Computed values

formula	space group	theory	longitudinal speed of sound in a polycrystal [km/s]	transverse speed of sound in a polycrystal [km/s]	elastic Debye temperature [K]
Mg2NiAg	Fm-3m	PET-OMAD-S (machine-learned potential)	4.549	2.247	300.2